DFT results

compound; space group; system; theory; remark; result
Cr3Te4; R-3; -; PBEsol; -; density of states within about 0.4 eV of the Fermi level 0.668 states/eV per atom
TaLiO2; P-6m2; -; WC; -; density of states within about 0.4 eV of the Fermi level 0.466 states/eV per atom
ScCu3AlO6; R3m; -; r2SCAN; -; "density of states within about 0.4 eV of the Fermi level 0.421 states/eV per atom; spin polarisation near the Fermi level -80.32 %; largest spin moment on one atom 0.673 μB"
MgHf2Ni4Al; P-31m; -; GAM; -; density of states within about 0.4 eV of the Fermi level 0.683 states/eV per atom
InCo6O8; Fm-3m; -; r2SCAN; -; "density of states within about 0.4 eV of the Fermi level 0.466 states/eV per atom; spin polarisation near the Fermi level -86.64 %; largest spin moment on one atom 1.215 μB"
Ir3Mn; Cmcm; -; LDA; -; "density of states within about 0.4 eV of the Fermi level 0.988 states/eV per atom; largest spin moment on one atom 1.765 μB"
CdMnSn; P4/nmm; -; HSE06; not the ground state; "density of states within about 0.4 eV of the Fermi level 0.289 states/eV per atom; largest spin moment on one atom 4.432 μB"
TaHfO4; P4/nmm; at 15 GPa; PBEsol; doubtful: the average over energy may be far from the value at the Fermi level itself, and can even change the other way; density of states within about 0.4 eV of the Fermi level 0.623 states/eV per atom
SiGe8C7; P3m1; -; GFN1-xTB (tight binding); -; density of states within about 0.4 eV of the Fermi level 0.291 states/eV per atom
Sn2V2S7Se; P3m1; -; rVV10; -; "density of states within about 0.4 eV of the Fermi level 0.432 states/eV per atom; spin polarisation near the Fermi level 81.74 %; largest spin moment on one atom 1.159 μB"
B19 TiPd; Pmma; -; HSE06; -; density of states within about 0.4 eV of the Fermi level 0.710 states/eV per atom
Ru4Co8Nb3Hf; Pm-3m; -; AM05; -; "density of states within about 0.4 eV of the Fermi level 1.514 states/eV per atom; spin polarisation near the Fermi level -47.13 %; largest spin moment on one atom 1.162 μB"
Sc4ZrO; C2/c; -; r2SCAN; -; density of states within about 0.4 eV of the Fermi level 1.058 states/eV per atom
InCa2; Pnma; +2% (001) biaxial strain; optB86b-vdW; -; density of states within about 0.4 eV of the Fermi level 0.839 states/eV per atom
SrIr2In9; P6/mmm; -2.4% biaxial strain in the (11-20) plane; LDA; -; density of states within about 0.4 eV of the Fermi level 0.325 states/eV per atom
HfScCu2Si2; P21/m; -; LDA; -; density of states within about 0.4 eV of the Fermi level 0.453 states/eV per atom